| Formula | Space group | Method | Maximum long-time d-shell magnetic moment in the paramagnetic phase [Bohr magnetons] | Instantaneous d-shell moment (maximum over sites) [Bohr magnetons] |
|---|---|---|---|---|
| lanthanum chromite | Imma | PBEsol+DMFT | 2.874 | 3.021 |